Computed values

m-hafnia, point defect Re_{Hf}, q = +3 by DFT (r2SCAN) (remark: such values missed their lab check) => initial-state ΔBE(O 1s) vs. defect-free crystal (single atom at r = 1.8 Å from defect center) 2.74 eV, initial-state ΔEB(O 1s), defective minus perfect crystal, for a single atom 1.9 Å from the defect centre (lower signed value of 2 site types there) 2.09 eV, initial-state chemical shift of the oxygen 1s binding energy, referenced to the perfect lattice, for the atom with the higher value of 2 distinct kinds lying 1.9 Å from the centre of the defect 2.37 eV, initial-state ΔEB(O 1s), defective minus perfect crystal, for a single atom 2.0 Å from the defect centre (lower signed value of 2 site types there) 1.64 eV, initial-state chemical shift of the oxygen 1s binding energy, referenced to the perfect lattice, for the atom with the higher value of 2 distinct kinds lying 2.0 Å from the centre of the defect 1.89 eV, initial-state ΔEB(O 1s), defective minus perfect crystal, for a single atom 2.2 Å from the defect centre (lower signed value of 2 site types there) 0.95 eV
alpha-aluminum oxide (R-3c), Ca_{Al}-V_{Al}, q = -2 by DFT (r2SCAN) (remark: such values missed their lab check) => initial-state chemical shift of the oxygen 1s binding energy, referenced to the perfect lattice, for the atom with the higher value of 2 distinct kinds lying 2.7 Å from the centre of the defect -0.82 eV, initial-state ΔBE(O 1s) vs. defect-free crystal (single atom at r = 2.8 Å from defect center) 1.93 eV, initial-state ΔEB(O 1s), defective minus perfect crystal, for a single atom 3.2 Å from the defect centre (lower signed value of 2 site types there) -1.44 eV, initial-state chemical shift of the oxygen 1s binding energy, referenced to the perfect lattice, for the atom with the higher value of 2 distinct kinds lying 3.2 Å from the centre of the defect 2.04 eV, initial-state ΔBE(O 1s) vs. defect-free crystal (single atom at r = 4.0 Å from defect center) -1.37 eV, initial-state ΔBE(O 1s) vs. defect-free crystal (single atom at r = 4.1 Å from defect center) -1.93 eV
monoclinic ZrO2 (P21/c), Mg on Zr's site next to Y on Zr's site, charge -1 by DFT (r2SCAN) (remark: such values missed their lab check) => initial-state ΔBE(O 1s) vs. defect-free crystal (single atom at r = 1.4 Å from defect center) -0.76 eV, initial-state ΔBE(O 1s) vs. defect-free crystal (single atom at r = 1.7 Å from defect center) 1.81 eV, initial-state ΔBE(O 1s) vs. defect-free crystal (single atom at r = 2.5 Å from defect center) -0.47 eV, initial-state ΔBE(O 1s) vs. defect-free crystal (single atom at r = 2.7 Å from defect center) -0.59 eV, initial-state chemical shift of the oxygen 1s binding energy, referenced to the perfect host, for the atom with the 3rd highest value among 3 distinct kinds located 2.9 Å from the centre of the defect -0.50 eV, initial-state ΔEB(O 1s) w.r.t. perfect crystal (one atom at r = 2.9 Å from defect center, 2nd highest value of 3 site types at this r) -0.27 eV
cubic yttria, Al_{Y}-V_{Y}, net charge -3, on 6-fold Y (Y–O distance 2.28 Å) and 6-fold Y (Y–O distances 2.25 to 2.33 Å) sites by DFT (r2SCAN) (remark: such values missed their lab check) => initial-state ΔBE(O 1s) vs. defect-free crystal (single atom at r = 3.5 Å from defect center) -0.47 eV, initial-state ΔBE(O 1s) vs. defect-free crystal (single atom at r = 3.9 Å from defect center) -1.45 eV, initial-state ΔBE(O 1s) vs. defect-free crystal (single atom at r = 4.1 Å from defect center) -1.42 eV, initial-state ΔBE(O 1s) vs. defect-free crystal (single atom at r = 4.2 Å from defect center) -1.39 eV
β-gallium(III) oxide, Hf_{Ga}-Li_{Ga}, charge state -1, at the Ga site coordinated by 6 O at 1.94–2.07 Å by DFT (r2SCAN) (remark: such values missed their lab check) => initial-state ΔBE(O 1s) vs. defect-free crystal (single atom at r = 1.3 Å from defect center) -0.74 eV, initial-state ΔBE(O 1s) vs. defect-free crystal (single atom at r = 1.6 Å from defect center) -0.78 eV, initial-state ΔBE(O 1s) vs. defect-free crystal (single atom at r = 2.4 Å from defect center) -1.23 eV, initial-state ΔBE(O 1s) vs. defect-free crystal (single atom at r = 2.5 Å from defect center) -1.05 eV, initial-state ΔBE(O 1s) vs. defect-free crystal (single atom at r = 2.6 Å from defect center) -0.07 eV, initial-state ΔBE(O 1s) vs. defect-free crystal (single atom at r = 2.7 Å from defect center) -0.35 eV
HZO (Pc), Al_{Zr}-Ti_{Hf}, ferroelectric orthorhombic phase with alternating (001) planes of Hf and Zr, q = -1 by DFT (r2SCAN) (remark: such values missed their lab check) => initial-state ΔBE(O 1s) vs. defect-free crystal (single atom at r = 1.3 Å from defect center) -0.49 eV, initial-state ΔBE(O 1s) vs. defect-free crystal (single atom at r = 1.7 Å from defect center) -0.40 eV, initial-state ΔBE(O 1s) vs. defect-free crystal (single atom at r = 2.3 Å from defect center) 0.11 eV, initial-state ΔBE(O 1s) vs. defect-free crystal (single atom at r = 2.4 Å from defect center) -0.37 eV, initial-state ΔEB(O 1s), defective minus perfect crystal, for a single atom 2.6 Å from the defect centre (lower signed value of 2 site types there) -0.55 eV, initial-state chemical shift of the oxygen 1s binding energy, referenced to the perfect lattice, for the atom with the higher value of 2 distinct kinds lying 2.6 Å from the centre of the defect 0.16 eV
zircon-type hafnium silicate, La_{Hf}-Si_{Hf}, q = -1 by DFT (r2SCAN) (remark: such values missed their lab check) => initial-state chemical shift of the oxygen 1s binding energy, referenced to the perfect lattice, for the atom with the higher value of 2 distinct kinds lying 3.7 Å from the centre of the defect -0.50 eV, initial-state ΔBE(O 1s) vs. defect-free crystal (single atom at r = 4.1 Å from defect center) -0.73 eV